{"formula": "P2TeO8", "sg": "Pnnm", "case": "started as P21/c", "xc": "PBE+D3(BJ)", "density [g/cm³]": 3.897, "mean distance to the nearest neighbour [Å]": 1.582, "lattice constant a [Å]": 6.785, "lattice constant b [Å]": 7.659, "lattice constant c [Å]": 5.208, "shortest distance from Te to another atom [Å]": 1.948}
{"formula": "CrTiMoN₃", "sg": "P3m1", "xc": "PET-OMat-S (machine-learned potential)", "volume [Å³ per atom]": 9}
{"formula": "Cu₂InGaO₄", "sg": "P-3m1", "xc": "DFT (PBEsol)", "energy of formation [eV per atom]": -1.2}
{"formula": "ZrTi₅N₆", "sg": "C2/m", "case": "uniaxially strained by +1% along [100]", "xc": "PET-OMAD-S (machine-learned potential)", "energy relative to the unstrained cell [meV/atom]": 0.969, "uniaxial stress, positive in tension [GPa]": 3.194}